DFT results

[r²SCAN] orthorhombic HfZrCo2Zn (Imm2, No. 44), uniaxial strain ε = +0.75% along [010]: lowest Γ-point phonon frequency excluding acoustic modes (imaginary reported as negative) = 127.7 cm^-1
[HSE] tetragonal Ba2TaSnO6 (P4/mmm, No. 123), uniaxial strain ε = +0.75% along [110]: lowest Γ-point phonon frequency excluding acoustic modes (imaginary reported as negative) = 60.65 cm^-1
[r²SCAN] tetragonal Sc2TiZnC (P4/mmm, No. 123): lowest Γ-point phonon frequency excluding acoustic modes (imaginary reported as negative) = 116.5 cm^-1
[rev-vdW-DF2] orthorhombic SiSe2 (Ibam), at 2 GPa: lowest Γ-point phonon frequency excluding acoustic modes (imaginary reported as negative) = 72.97 cm^-1, average lattice thermal conductivity at room temperature = 5.344 W/mK, κl,avg (300 K, no isotope scattering) = 5.604 W/mK
[HSE06+D3(BJ)] triclinic Bi3SbS4Br4 (P1, No. 1), (100) biaxial strain, ε = +2.4%: lowest Γ-point phonon frequency excluding acoustic modes (imaginary reported as negative) = 34.05 cm^-1
[GGA-PBEsol] MgZnO2 (Pmc21): lowest Γ-point phonon frequency excluding acoustic modes (imaginary reported as negative) = 95.56 cm^-1, average lattice thermal conductivity at room temperature = 29.32 W/mK, κl,avg (300 K, no isotope scattering) = 31.34 W/mK
[GGA-PBEsol] rhombohedral InGa5AlAs7 (R3m, No. 160): lowest Γ-point phonon frequency excluding acoustic modes (imaginary reported as negative) = 31.29 cm^-1, average lattice thermal conductivity at room temperature = 17.63 W/mK, lattice thermal conductivity perpendicular to the c axis at room temperature = 20.27 W/mK, lattice thermal conductivity in the c direction at room temperature = 12.34 W/mK, κl,avg (300 K, no isotope scattering) = 17.81 W/mK
[AM05] cubic Ba2AuCu (Fm-3m, No. 225): lowest Γ-point phonon frequency excluding acoustic modes (imaginary reported as negative) = 51.64 cm^-1
[LDA] zircon scandium orthovanadate, P = 6 GPa: lowest Γ-point phonon frequency excluding acoustic modes (imaginary reported as negative) = 46.28 cm^-1, direction-averaged optical dielectric constant = 5.184, directionally averaged long-wavelength refractive index = 2.277, refractive index difference ne − no = 0.201
[LDA] rhombohedral PtN2O2 (R-3m, No. 166), P = 2 GPa: lowest Γ-point phonon frequency excluding acoustic modes (imaginary reported as negative) = 87.54 cm^-1
[HSE03] tetragonal Ta3W2Mo (P4/mmm, No. 123): lowest Γ-point phonon frequency excluding acoustic modes (imaginary reported as negative) = 60.54 cm^-1
[r²SCAN] MgLaGa2 (P4/mmm) (remark: doubtful): lowest Γ-point phonon frequency excluding acoustic modes (imaginary reported as negative) = 34.42 cm^-1
[GGA-PBEsol] rhombohedral GaIn4As3P2 (R3m, No. 160): lowest Γ-point phonon frequency excluding acoustic modes (imaginary reported as negative) = 33.15 cm^-1
[LDA] GeSbSe3 (R-3), +1% uniaxial strain along [1-100]: lowest Γ-point phonon frequency excluding acoustic modes (imaginary reported as negative) = 43.77 cm^-1
[GGA-PBEsol] tetragonal ZnNi2In (P4/mmm, No. 123): lowest Γ-point phonon frequency excluding acoustic modes (imaginary reported as negative) = 113.6 cm^-1
[PET-OMAD-S (machine-learned potential)] rhombohedral SrCaAsI (R3m, No. 160): lowest Γ-point phonon frequency excluding acoustic modes (imaginary reported as negative) = 62.58 cm^-1, average lattice thermal conductivity at room temperature = 1.500 W/mK, lattice thermal conductivity perpendicular to the c axis at room temperature = 1.742 W/mK, lattice thermal conductivity in the c direction at room temperature = 1.016 W/mK, κl,avg (300 K, no isotope scattering) = 1.504 W/mK
[GGA-PBEsol] orthorhombic HgZnSe2 (Pmc21, No. 26), in the HgCdSe2 lattice: lowest Γ-point phonon frequency excluding acoustic modes (imaginary reported as negative) = 27.89 cm^-1
[GGA-PBEsol] Mo2Rh3Ni (P-6m2): lowest Γ-point phonon frequency excluding acoustic modes (imaginary reported as negative) = 70.45 cm^-1
[GGA-PBEsol] trigonal CaZn7O8 (P3m1, No. 156): lowest Γ-point phonon frequency excluding acoustic modes (imaginary reported as negative) = 82.37 cm^-1
[PET-OMAD-S (machine-learned potential)] orthorhombic V3Mo (Immm, No. 71): lowest Γ-point phonon frequency excluding acoustic modes (imaginary reported as negative) = 189.0 cm^-1
[HSE] Y3AuCu2 (P4/mmm): lowest Γ-point phonon frequency excluding acoustic modes (imaginary reported as negative) = 59.53 cm^-1
[LDA] tetragonal Be2SSe (I-42d, No. 122): lowest Γ-point phonon frequency excluding acoustic modes (imaginary reported as negative) = 159.0 cm^-1
[HSE] cubic tungstic oxide (WO3) (Pm-3m, No. 221), (111) biaxial strain, ε = +2.4%: lowest Γ-point phonon frequency excluding acoustic modes (imaginary reported as negative) = -383.6 cm^-1
[r²SCAN+D4] rhombohedral CsCu2BiCl6 (R-3, No. 148), uniaxial strain ε = -3% along [0001]: lowest Γ-point phonon frequency excluding acoustic modes (imaginary reported as negative) = 19.43 cm^-1, direction-averaged optical dielectric constant = 3.358, directionally averaged long-wavelength refractive index = 1.832, refractive index difference ne − no = -0.310